First-principles data

AlGa3N3Sb (space group Cm); BEEF-vdW; volume 18 Å³/atom
Mg3HfZr2Ir3Al3 (space group Imm2); PET-OMAD-S (machine-learned potential); VRH shear modulus G 48.56 GPa; Young's modulus E in the Hill approximation 130.7 GPa; highest Γ-point phonon frequency of the simulation cell 357.4 cm⁻¹; formation energy referenced to the F-43m phases of MgZrIrAl and MgHfIrAl -0.956 meV per atom; isotropic Poisson ratio (VRH) 0.346; polycrystalline P-wave velocity 4.726 km s⁻¹
RbTaOI2Br2 (space group C2); r²SCAN+D3(BJ); volume 31 Å³/atom
titanium monoselenide (TiSe) (space group P4/mmm, tetragonal); PBEsol+DMFT; calculated energy band gap 0.0 eV
4H-ZnS (space group P63mc), -1% uniaxial strain along [11-20]; r²SCAN+rVV10; calculated smallest valence-to-conduction band gap at the same k-point 2.673 eV [experiment: unstrained ZnS (4H, P63mc): band gap 3.85 eV]
alpha-tin, +1.2% equibiaxial strain in (001); TM; mean density of states in a window of roughly ±0.2 eV centred on EF 0.044 states/eV per atom; energy relative to the unstrained structure 1.285 meV per atom; direction-averaged in-plane stress σip (positive for tension) 0.753 GPa
TaAgCo4 (space group F-43m, cubic), at the lattice parameters of TaRhCo4; DFT-r2SCAN (remark: doubtful; without LO-TO splitting); top zone-centre optical mode 369 cm⁻¹
Sc2In2Se5S (space group Cm, monoclinic), at the lattice parameters of Y2In2Se5S; rVV10 (remark: without LO-TO splitting); top zone-centre optical mode 256 cm⁻¹
In2Ga3N3As2 (space group R3m); DFT-HSE06; volume 17 Å³/atom
CuAlSn2O6 (space group R3), at 8 GPa; DFT-HSE06; volume 10 Å³/atom
PdSn2 (space group I4/mcm, tetragonal); DFT-PBEsol (remark: without LO-TO splitting); top zone-centre optical mode 182 cm⁻¹
lead metastannate (PbSnO3) (space group C2/m, monoclinic); rVV10; lowest zone-centre optic mode frequency (negative when imaginary) 53.91 cm⁻¹
BaCa3Se4 (space group P4/mmm, tetragonal); SG4; εs 15
AuLaO2 (space group P6_3/mmc, hexagonal); r²SCAN+D4 (remark: without LO-TO splitting); top zone-centre optical mode 424 cm⁻¹
Cu3Ag (space group P-6m2, hexagonal); DFT-r2SCAN; volume 13 Å³/atom
Ba3SrMg2As4 (space group Cm); DFT-r2SCAN; εs 15